CdMgS2 (space group P4/mmm, tetragonal); DFT-HSE06; calculated smallest direct gap 2.49 eV; calculated band gap including spin-orbit coupling 1.23 eV
CsCuNpTe3 (space group Cmcm); r2SCAN+rVV10; calculated smallest direct gap 0.78 eV; calculated band gap including spin-orbit coupling 0.69 eV
CrPbRbF6 (space group P3, trigonal); DFT-HSE06; calculated smallest direct gap 5.55 eV; calculated band gap including spin-orbit coupling 5.23 eV
TlKFr2Br6 (space group Fm-3m, cubic); DFT-HSE06; calculated smallest direct gap 2.58 eV; calculated band gap including spin-orbit coupling 2.48 eV; calculated smallest same-k valence-to-conduction gap with SOC 2.48 eV
Lu2Zr2O7 (space group C2/m); GW (G₀W₀@r2SCAN); calculated smallest direct gap 6.52 eV; quasiparticle renormalization factor Z at the VBM 0.77; quasiparticle residue at the bottom of the conduction band 0.85; calculated band gap including spin-orbit coupling 6.14 eV; calculated smallest same-k valence-to-conduction gap with SOC 6.40 eV
SrCoO2Br (space group Cmcm); r2SCAN+U; calculated smallest direct gap 2.07 eV
NaBe2F5 (space group C2); DFT-HSE06; calculated smallest direct gap 9.17 eV; calculated band gap including spin-orbit coupling 9.12 eV
Bi2PbPo4 (space group R-3m, rhombohedral); DFT-HSE06; calculated smallest direct gap 0.25 eV; calculated band gap including spin-orbit coupling 0.00 eV
Li3VO4·8H2O (space group P1, triclinic); DFT-HSE06; calculated smallest direct gap 5.77 eV; calculated band gap including spin-orbit coupling 5.77 eV
MnK2Br2Cl2 (space group Immm, orthorhombic); DFT-HSE06; calculated smallest direct gap 4.95 eV
V6Cu11O26 (space group P-1, triclinic); DFT-HSE06; calculated smallest direct gap 3.21 eV
MgNiMnO9P2 (space group Pnma, orthorhombic); DFT-HSE06; calculated smallest direct gap 2.22 eV
orthorhombic BaCO3 (space group Pnma, orthorhombic); DFT-HSE06; calculated smallest direct gap 6.28 eV; calculated band gap including spin-orbit coupling 6.28 eV
C14H13N3O4S2 (space group P-1, triclinic); DFT-HSE06; calculated smallest direct gap 2.94 eV; calculated band gap including spin-orbit coupling 2.82 eV
KSb3O5 (space group P2_1/c, monoclinic); DFT-HSE06; calculated smallest direct gap 4.19 eV; calculated band gap including spin-orbit coupling 4.11 eV; calculated smallest same-k valence-to-conduction gap with SOC 4.15 eV
Np2O2Se (space group P-3m1, trigonal); DFT-r2SCAN; calculated smallest direct gap 0.95 eV; calculated band gap including spin-orbit coupling 0.68 eV